{"compound": "SiH3 adsorbed on Mo(110)", "method": "rev-vdW-DF2", "q_Bader(ads) [e]": -0.53, "work function shift on adsorption at 1 adsorbate per 1.12 nm² [eV]": -0.12, "highest harmonic wavenumber of the adsorbate [1/cm]": 2129}
{"compound": "CH3CH2C/Ru(10-11) adsorption system", "method": "rev-vdW-DF2", "q_Bader(ads) [e]": -0.52, "work function shift on adsorption at 1 adsorbate per 0.93 nm² [eV]": -0.44, "highest harmonic wavenumber of the adsorbate [1/cm]": 3010}
{"compound": "CF2 adsorbed on Si(100)-(2×1) with one OH and one H per dimer, all OH on the same side of the row", "system": "adsorbed without dissociation, 0.85/nm²", "method": "r2SCAN+rVV10", "remark": "at best metastable, as a reacted form is lower in r2SCAN+rVV10", "total Bader charge summed over the adsorbate atoms, net of nuclear charge [e]": 0.01, "adsorption-induced change in vacuum level, ΔE_vac [eV]": -0.06}
{"compound": "NH2 adsorbed on a free monolayer of MoS2, with one top S in 16 missing", "system": "coverage 0.72 per nm², intact", "method": "r2SCAN+rVV10", "total Bader charge summed over the adsorbate atoms, net of nuclear charge [e]": -0.44, "adsorption-induced change in vacuum level, ΔE_vac [eV]": -0.19, "absolute Hirshfeld spin moment of the adsorbate [Bohr magnetons]": 0.06}